Calculated properties

orthorhombic SiSe₂ by GW (G₀W₀@PBE) -> calculated smallest direct gap 3.151 eV
Zr₂CoCu in Pm by SevenNet-l3i5 (machine-learned potential) -> lowest optical phonon frequency at Γ (imaginary shown as negative) 78.87 1/cm
ordered Mo₀.₅W₀.₅Te₂ in C2/m, +2.4% [010] uniaxial strain by DFT (LDA) -> calculated smallest direct gap 0.932 eV
YSc₄In₃N₈ in Pm by DFT-PBEsol -> shortest center-to-vertex distance in the In coordination polyhedron 2.281 Å, maximum distance from In to its first-shell neighbors 2.404 Å